First-principles data

monoclinic LiNb2S4 (C2/m)
functional: r2SCAN+rVV10
remark: the magnetic order is undecided
maximum local moment m_max: 0.16 μB
magnetisation μ0M: 0.00 T
magnitude of the spin polarisation P at the Fermi energy: 0.00 %
ferromagnetic stabilization energy relative to the lowest competing magnetic order: -4 meV per magnetic atom

Y5Rh2Bi (I4/mcm)
functional: r2SCAN
remark: the magnetic order is undecided
maximum local moment m_max: 0.04 μB
magnetisation μ0M: 0.02 T
magnitude of the spin polarisation P at the Fermi energy: 4 %